Simulation summary

Crystal; Case; Functional; Remark; Result
Zn on Ir's site in amorphous Ir45Ta55; mean over sites; RPBE on r2SCAN geometries; "not checked against measurements; a learned potential made the glass; only 2 sites gave a value; sites were chosen for an easy hop of the host's atom"; "attractive interaction energy with a neighbouring Ir vacancy (negative if repulsive) -0.15 eV; migration energy for exchange with a neighbouring Ir vacancy 0.74 eV"
Ti at an Ir site in a-Ir45Ta55; avg. over sites; r²SCAN; "not checked against measurements; a learned potential made the glass; only 1 site gave a value; sites were chosen for an easy hop of the host's atom"; attractive interaction energy with a neighbouring Ir vacancy (negative if repulsive) -0.25 eV